compound & symmetry & method & average high-frequency dielectric constant & n$_{avg}$ (long-wavelength limit, mean over directions) \\
\hline
ordered Zn$_{0.8}$Cd$_{0.2}$S$_{0.6}$Te$_{0.4}$ & #1 & r2SCAN & 6.553 & 2.560 \\